Calculations on the aqueous equilibrium [Ag(C2O4)(H2O)2]⁻ + C2O4²⁻ ⇌ [Ag(C2O4)2]³⁻ + 2 H2O (ligand, in any protonation state: oxalate) with ωB97M-V/SMD//B3LYP-D4 with no outer waters (remark: this method missed its lab check; the method's mean absolute error on like measurements is 9.3 log units) yield a log10 of the association constant at 25 °C of 3.5 and a Δ_rG° at 25 °C of -19.8 kJ mol⁻¹.
Calculations on the aqueous equilibrium [Ce(H2O)8]³⁺ + C8H4O4²⁻ ⇌ [Ce(C8H4O4)(H2O)8]⁺ (ligand, in any protonation state: phthalate) with PBE0-D3(BJ)/SMD//B3LYP-D4 with no outer waters (remark: the same calculation in ωB97M-V/SMD missed its lab check; the method's mean absolute error on like measurements is 10.0 log units) yield a log10 of the association constant at 25 °C of 12.2.